Simulation summary

HSE run on 4H-carborundum, vanadium replacing Si, 4H polytype, charge 0, spin 1/2, on the quasi-cubic site of Si, about Cs symmetry, nucleus: Si with 4 C at 1.87 to 1.90 Å, 3.13 Å from the atom with the most spin, mean of 4 alike finished: spin density integrated over the atom's Voronoi cell = 0.007 electrons, s-projected spin magnetization within the atom's PAW sphere = 0.003 electrons, PAW-sphere p spin population of the atom = 0.004 electrons
r2SCAN on HSE06 geometries run on monoclinic HfO2 [P21/c], Nb on Hf's site next to a vacancy of O, charge 0, spin 1/2, on the O site with 4 Hf at a mean 2.20 Å, about C1 symmetry, nucleus: Hf with 7 O at 2.04 to 2.26 Å, 3.32 Å from the atom with the most spin finished: spin density integrated over the atom's Voronoi cell = 0.002 electrons